tetragonal CsSnBr₂Cl in P4/mmm by r²SCAN+rVV10 -> energy of formation -1.47 eV per atom
zinc-blende Ge₀.₅Si₀.₅ by DFT (r2SCAN) -> electronic permittivity 12.87
hexagonal NaLu₂H₆ in P6̄2m by a learned potential, which relaxed it where DFT didn't -> volume, as a learned potential alone relaxes it 10.21 Å³ per atom, formation energy, as a learned potential alone relaxes it -0.396 eV per atom, energy above rivals, as a learned potential alone relaxes it 211 meV per atom
tetragonal LaAgSn₂ in P4/mmm by DFT (r2SCAN) -> density 7.76 g/cm³, energy above competing phases 111 meV/atom, cohesive energy 3.80 eV/atom, states at Fermi level 0.41 per eV per atom
trigonal palladium thiophosphate (Pd₃P₂S₈) in P3̄m1 by optB86b-vdW -> density 3.56 g/cm³, energy above competing phases -27 meV/atom
monoclinic Li₂Ni₂TiO₅ in C2 by r²SCAN+U -> net moment 0.00 μB per atom
orthorhombic TiNb₃ in Cmcm by PBEsol, harmonic -> lowest optical phonon at Γ (negative if imaginary) by PBEsol 110 cm⁻¹, highest phonon at Γ without the LO shift by PBEsol 234 cm⁻¹, lowest phonon among the waves that double the cell (negative if imaginary) by PBEsol 56 cm⁻¹, most imaginary phonon (negative, or 0 if there is none) by PBEsol 0 cm⁻¹, top of the phonon spectrum by PBEsol 234 cm⁻¹, mean phonon frequency by PBEsol 149 cm⁻¹
BaPdBi in P63/mmc by DFT (r2SCAN) -> energy of formation -0.85 eV per atom
trigonal Mn₂Ga₂S₅ in P3̄m1 by r²SCAN+rVV10 (remark: or more) -> hole mass in the heaviest direction 50 mₑ
trigonal CsRbSeO₄ in P3̄m1 by DFT (r2SCAN) -> volume 22.3 Å³ per atom
tetragonal TaMo₂ in I4/mmm by DFT (r2SCAN) -> volume 16.3 Å³ per atom
orthorhombic YSiB₃O₈ in P2₁2₁2₁ by DFT (r2SCAN) -> strongest infrared line between 770 and 1250 cm⁻¹ 938 cm⁻¹, share of the strongest infrared line between 770 and 1250 cm⁻¹ in the strength of all 9 %, strength of the strongest infrared line between 770 and 1250 cm⁻¹ 1159 km/mol per formula unit, strength per volume of all the infrared lines between 770 and 1250 cm⁻¹ 64.79 km/mol per Å³
orthorhombic lutetium(III) telluride (Lu₂Te₃) in Fddd by r²SCAN+rVV10 -> density 7.49 g/cm³, cohesive energy 4.89 eV/atom [measured: density = 7.8 g/cm³]
Sr2ThS3 in C2/m, wavelength: 633, thickness: 200 by DFT (PBEsol) -> least plasma energy over polarisations 3.50 eV, ratio of the second-greatest to the greatest of the three principal plasma energies 0.99, reflectance at 633 nm 14 %, plasmonic quality −ε1/ε2 at 633 nm 0.00, lightness L* 42, redness a* -5
stannite Cu2HgGeS4 in I-42m by DFT (r2SCAN) (remark: without LO-TO splitting) -> top optical phonon 373 cm⁻¹
rhombohedral Li₃Ga₄ in R3m by linear response in PBEsol -> electron-phonon coupling λ 0.38
rhombohedral MgPt₄In₄ in R3̄m by DFT (PBE) -> density 12.12 g/cm³, energy above competing phases 44 meV/atom, cohesive energy 4.18 eV/atom, states at Fermi level 0.39 per eV per atom
Ca3Pd4Ga4 in I-43m by DFT (r2SCAN) -> volume 20.8 Å³ per atom
monoclinic BiAl(BO₃)₂ in C2 by DFT (r2SCAN) -> density 4.36 g/cm³, energy above competing phases 26 meV/atom, cohesive energy 5.99 eV/atom
Cs2TiBr6 in Fm-3m, gap: G0W0 by the Bethe-Salpeter equation (on r²SCAN's bands) -> binding energy of the lowest singlet exciton by the Bethe-Salpeter equation 1.359 eV, separation of the first bright exciton from the lowest singlet 375 meV, total oscillator strength of the first bright exciton 0.79 per nm³, best-polarised oscillator strength of the first bright exciton 0.8 per nm³, height of the lowest singlet exciton above the lowest triplet 150.3 meV
tetragonal Na₂FeAgAs₂ in P4̄m2 by DFT (r2SCAN) -> mean electron mass 2.53 electron masses
Li7F in R-3m, wavelength: 633, thickness: 10 by r²SCAN+rVV10, for the best-conducting or the mean polarisation -> energy of the lowest plasmon for the best-conducting or the mean polarisation 6.44 eV
Rh2GeAs in Pmn21 by r²SCAN with the coupling to phonons -> Sommerfeld coefficient γ in r2SCAN 1.82 mJ/(mol K²)
Nb2Se3Cl4 in P1 by r²SCAN+rVV10 -> volume 25.2 Å³ per atom